Within ωB97X-D3(BJ), the gas-phase activation of SiH4 by Rh(Me-amd)(CO) to give the oxidative addition product RhH(Me-amd)(SiH3)(CO) (Me-amd: N,N'-dimethylacetamidinate) (remark: the bond is only partly broken in the product) is found to have a Hirshfeld charge on the Rh in the product of 0.25 e.

the gas-phase oxidative addition RhCp(CO) + CH3OH → RhH(CH3O)Cp(CO) was studied in ωB97X-D3(BJ), where its Hirshfeld charge on the Rh in the product equals 0.38 e.